First-principles data

Compound & System & Theory & Remark & Bond length O-Si [Å] & Bond length O-Zr (to the adsorbate) [Å] \\
\hline
α-cristobalite SiO2(101) surface with 4.9 single silanol groups per nm² & surface O atom (bonded to Si, and to Zr of the adsorbate; 0.3 Å below the adsorbate-free surface's top heavy atom) beside the adsorbed product of the step O-Zr(NMe2)3* → O-ZrH(NMe2)2* + MeN=CH2 (earlier: Zr(NMe2)4 binds at O-H and loses NMe2 as HNMe2), surface coverage 0.61 nm⁻² & r2SCAN+rVV10 & the product may have lower forms & 1.59 & 1.99 \\